Calculated properties

* ordered Cd0.5Mg0.5S0.25Se0.75 (P3m1, #156): r2SCAN0 computed band gap 3.28 eV
* NaAu3ZrSe2S2 (Cmm2): AM05 computed band gap 0.16 eV
* Mg2AgF5 (Cmcm, #63), +1% (001) biaxial strain: HISS+SOC computed band gap 5.26 eV
* ordered TaMo0.5W0.5N (P21/m, #11): DFT-r2SCAN computed band gap 0.00 eV
* Ti2Co5NiAl4 (I4/mmm, #139), under uniaxial strain of +1.5% in the [001] direction, other dimensions fixed: HISS computed band gap 0.00 eV
* Cr3Au5 (Cmmm, #65): DFT-HSE06 (remark: not the ground state) computed band gap 0.00 eV
* zinc-blende ZnPo: AM05 computed band gap 0.00 eV
* CsPbI3 (P4/mbm, #127): DFT-r2SCAN computed band gap 1.83 eV
* Ce2Ir3PdSi4 (P-4m2, #115), P = 2.5 GPa: HSE12 computed band gap 0.00 eV
* LaFeO3 (R-3c, #167), spin-parallel state: DFT-r2SCAN computed band gap 0.00 eV
* Rh2RuAl4 (R3m, #160), +1% (0001) biaxial strain: HISS computed band gap 0.00 eV
* InBiSe2 (R3m, #160), R3m ordered phase, 40% dissimilar pairs: HISS+SOC computed band gap 0.24 eV
* Cu2Mo2O7 (P-1, #2): PBE0-1/3 computed band gap 3.76 eV
* ordered Hg0.5Zn0.5Se0.5Te0.5 (P3m1, #156): PBEsol0 computed band gap 0.89 eV
* HgZnSSe (R3m), +1.5% biaxial strain in the (0001) plane: DFT (LDA) computed band gap 0.00 eV
* Fr4AgBr3 (Cmmm): DFT-HSE06 computed band gap 2.30 eV